Simulation summary

Within PBEsol+D3, H2O [Cmc21] (remark: doubtful: it includes the strain energy of another functional's geometry) is found to have an energy difference ΔE with respect to the I41/amd phase of -6.34 meV atom⁻¹.